At the DD-PBE0 on HSE06 geometries level, N on B's site in h-BN (space group P63/mmc) (at the measured lattice, charge -1, spin 1/2, about Cs symmetry) (remark: a lower, rearranged state exists) shows a N↑ − N↓ summed over all B atoms of 0.15 electrons and a N↑ − N↓ summed over all N atoms of 0.85 electrons.